WBaSe4 (No. 141), +2% biaxial strain parallel to (001)
functional: r²SCAN
E(ε) − E(0): 3.237 meV per atom
⟨σ_∥⟩ (tension positive): 0.659 GPa

ordered Hf0.5Ti0.5Te2 (No. 44)
functional: GGA-PBEsol
B_0: 38 GPa

NbAgCo4 (F-43m)
functional: PET-OMat-S (machine-learned potential)
remark: without LO-TO splitting
highest optical phonon frequency at Γ: 340 cm^-1

TiRh2Al3 (P4/mmm)
functional: HSE
lowest optical-branch frequency at the BZ center (negative for an imaginary mode): 117.4 cm^-1

TlLi2PO4 (No. 121)
functional: GGA-PBEsol
theoretical E_gap: 3.33 eV

ordered YAl0.75Ga0.25O3 (No. 2)
functional: HISS
V/N: 10.2 A^3/atom

Sc2PbZrO6 (R3)
functional: GGA-PBEsol
B_0: 151 GPa

half-Heusler RhTiSb
functional: WC
theoretical direct gap E_g,dir: 1.637 eV

Ga2TiZn (No. 123), constrained to the MgTiGa2 lattice
functional: HSE03
theoretical E_gap: 0.00 eV

Zn3BeSeTe3 (No. 25)
functional: HSE
theoretical E_gap: 2.24 eV

ZnCuIrCa (No. 160)
functional: HSE
lowest optical-branch frequency at the BZ center (negative for an imaginary mode): 86.93 cm^-1

Cu3Au-type PbPd3
functional: GGA-PBEsol
a: 4.038 Å
mass density: 13.28 g/cc
average nearest-neighbor distance: 2.855 Å
average distance from Pb to its 12 nearest neighbors: 2.855 Å
experimental value: a = 4.02 Å (synthetic), density 13.32 g/cm³ (synthetic)